[r²SCAN] Al5N3PAs (Imm2): largest As–ligand distance in the first coordination shell = 2.349 Å
[r²SCAN] WAs (Cmcm), under biaxial strain of +1.5% in the (001) plane: largest As–ligand distance in the first coordination shell = 2.922 Å, strain component in the direction normal to (001) = -1.568 %